First-principles data

When Co at the (11-21)[1-100] symmetric tilt grain boundary in hcp Ru (most stable site, one solute atom per 0.84 nm²) is calculated with DFT-r2SCAN, the d_min(Co-Ru) at the Co solute is 2.49 Å, the atoms-in-molecules (AIM) charge of the Co solute atom is 0.24 e, the local magnetic moment of the Co solute from Hirshfeld analysis is 1.76 μ_B and the Voronoi volume of the Co solute is 13.4 Å3.